Computed values

| Compound | Space group | Functional | Result |
|---|---|---|---|
| K3F2Cl | P-3m1 | DFT (PBEsol) | ε_s 6 |
| In3AlAs3N | R3m | DFT-LDA | electronic density of states near the Fermi level (within about 0.2 eV) 0.085 states/eV per atom |